Calculated properties

Within HSE06 (partly with r2SCAN force constants) + T-matrix and Boltzmann transport, a Li-on-C substitution in 4H-silicon carbide (4H polytype, C k site, charge state -1, off-site Li resembling an interstitial-vacancy pair, free-carrier scattering neglected, directionally averaged) (remark: the same calculation in r2SCAN missed its lab check on dopants that give free carriers; the defect's scattering is probably a little low; rough, as it's largely extrapolated to long waves; from a small supercell, whose images affect the defect strongly) is found to have a lattice thermal conductivity at 300 K (1e21 defects/cm³) of 85.2 W/(m K).